Formula  Symmetry  Case  Method  Remark  Result
LuO2  C2/m, No. 12  substitutional As impurity at the O site (AsO) (next to 1 O), substituted fraction x = 1/16  r²SCAN+rVV10  -  net spin magnetisation per cell 1 μ_B; max. atomic spin moment m_s 0.148 μ_B
Bi2Sb4S4Te5  -  Sn substituting for Bi (next to 2 S and 4 Te) in a sheet, 1 in 4  DFT-HSE06  doubtful  net spin magnetisation per cell 1 μ_B
CuBS2  I-42d, No. 122  substitutional Re impurity at the Cu site (ReCu), 10% Re-doped  DFT-r2SCAN  -  net spin magnetisation per cell 2 μ_B
InSiTe3  P-31m  Mo substituting for In, 1 in 6  TASK  -  net spin magnetisation per cell 3.009 μ_B; max. atomic spin moment m_s 2.684 μ_B